crystal & symmetry & system & theory & density of states within about 0.4 eV of the Fermi energy [states/eV per atom] \\
\hline
Bi$_{5}$GaBa$_{2}$ & I4mm & - & DFT-HSE06 & 0.446 \\
CaCo2Si2N & I4/mmm & O substituting for N, 1 in 5 & DFT-r2SCAN & 0.452 \\
CuYMg & P-62m & - & OFR2 & 0.838 \\
AlIrRuMo$_{5}$ & Pmm2 & neutral Mo vacancy (site 1 of 3), supercell size: 32 atoms & HISS & 0.511 \\